Computed values

Formula & Space group & System & Method & Remark & Lowest stable charge state [e] \\
\hline
monoclinic As2Se3 & P2_1/c & As-site Mg (MgAs), occupying 4e with 3 Se neighbours at an average 2.42 Å & DD-RSH-CAM & this method missed its lab check & -1 \\
c-BN & - & interstitial Si atom (Si_i) & r²SCAN with HSE06 band edges & a lower state may be missing; the guest may have taken a host atom's site & 0.00 \\
Al7BN8 & Cm & Al-site Zr (ZrAl), ordered compound, not a random alloy, Wyckoff site 4b, 4 × N at d_avg = 1.90 Å & HSE06 & a charge may not be stable; the carriers may be the host's own; a further charge may be stable; this method missed its lab check & -3 \\
ferroelectric SrBi2Ta2O9 & - & Bi-site Ga (GaBi) & DD-RSH-CAM & a further charge may be stable; a charge may not be stable; a lower state may be missing & -2 \\